Relaxed structures from a DFT study of a free-standing 0.87 nm thick (111) film of TiSi2 (Fddd); with a the shortest axis and c the longest, 14 atomic layers, both faces Si-terminated and cut 0.28 Å above the next Si layer, with 4.4 N atoms/nm² adsorbed in an ordered layer on the top face

They can include metastable forms, forms that only their symmetry keeps from distorting, and reference structures, such as a clean host or a free molecule. Many lattices were held, and may come from another functional.

A film (1 N, 10 Si and 4 Ti atoms), relaxed in PBEsol:
15
Lattice="4.7607 0 0 1.2005 4.7371 0 0 0 22.7" pbc="T T F"
Si 0.772 1.792 7.511
Si 2.312 4.175 7.826
Si 3.445 1.528 8.734
Ti 4.703 3.746 9.007
Ti 1.131 0.942 10.01
Si 2.355 3.165 10.242
Si 3.552 0.365 11.178
Si 4.654 2.596 11.435
Si 2.299 4.541 12.39
Ti 2.364 2.018 12.861
Ti 4.641 3.904 13.583
Si 4.732 1.346 13.897
N 1.027 2.586 14.584
Si 2.591 3.017 15.261
Si 2.928 0.677 15.414

A film (1 N, 10 Si and 4 Ti atoms), relaxed in PBEsol:
15
Lattice="4.7607 0 0 1.2005 4.7371 0 0 0 22.7" pbc="T T F"
Si 0.898 1.814 7.51
Si 2.404 4.175 7.826
Si 3.553 1.52 8.738
Ti 4.795 3.735 9.022
Ti 1.233 0.933 10.003
Si 2.445 3.152 10.25
Si 3.632 0.372 11.193
Si 4.786 2.584 11.485
Si 2.393 4.482 12.421
Ti 2.419 1.981 12.799
Ti 4.755 3.897 13.626
Si 4.795 1.36 13.86
Si 2.243 3.461 15.037
Si 2.329 0.775 15.182
N 2.411 2.158 16.117

A film (1 N, 10 Si and 4 Ti atoms), relaxed in PBEsol:
15
Lattice="4.7607 0 0 1.2005 4.7371 0 0 0 22.7" pbc="T T F"
Si 0.871 1.782 7.559
Si 2.44 4.179 7.884
Si 3.569 1.515 8.813
Ti 4.823 3.732 9.058
Ti 1.266 0.946 10.08
Si 2.468 3.161 10.275
Si 3.667 0.36 11.226
Si 4.774 2.602 11.523
Si 2.408 4.468 12.458
Ti 2.411 1.961 12.744
Ti 4.699 3.888 13.796
Si 4.837 1.334 13.936
Si 2.274 3.365 14.943
N 3.655 4.307 15.443
Si 3.12 1.166 15.547

A film (1 N, 10 Si and 4 Ti atoms), relaxed in r2SCAN:
15
Lattice="4.7607 0 0 1.2005 4.7371 0 0 0 22.7" pbc="T T F"
Si 0.772 1.739 7.52
Si 2.48 4.211 7.848
Si 3.573 1.528 8.858
Ti 4.841 3.742 9.028
Ti 1.268 0.964 10.076
Si 2.469 3.182 10.247
Si 3.681 0.361 11.23
Si 4.764 2.609 11.513
Si 2.403 4.468 12.469
Ti 2.408 1.965 12.739
Ti 4.715 3.874 13.811
Si 4.813 1.324 13.922
Si 2.299 3.34 14.988
N 3.654 4.313 15.459
Si 3.142 1.146 15.577

A film (1 N, 10 Si and 4 Ti atoms), relaxed in PBEsol:
15
Lattice="4.7607 0 0 1.2005 4.7371 0 0 0 22.7" pbc="T T F"
Si 0.817 1.829 7.512
Si 2.352 4.188 7.83
Si 3.491 1.559 8.723
Ti 4.743 3.776 9.02
Ti 1.184 0.966 9.987
Si 2.413 3.183 10.251
Si 3.575 0.432 11.192
Si 4.752 2.645 11.431
Si 2.361 4.536 12.359
Ti 2.408 2.015 12.914
Ti 4.705 3.94 13.594
Si 4.808 1.395 13.831
Si 2.432 3.797 14.871
N 4.606 0.161 15.198
Si 2.925 0.791 15.632

A film (1 N, 10 Si and 4 Ti atoms), relaxed in r2SCAN:
15
Lattice="4.7607 0 0 1.2005 4.7371 0 0 0 22.7" pbc="T T F"
Si 0.704 1.775 7.469
Si 2.38 4.213 7.787
Si 3.475 1.57 8.767
Ti 4.751 3.781 8.993
Ti 1.173 0.984 9.975
Si 2.408 3.202 10.223
Si 3.579 0.433 11.193
Si 4.727 2.654 11.421
Si 2.355 4.543 12.358
Ti 2.419 2.019 12.928
Ti 4.712 3.939 13.597
Si 4.812 1.386 13.838
Si 2.46 3.813 14.887
N 4.638 0.162 15.208
Si 2.976 0.74 15.702
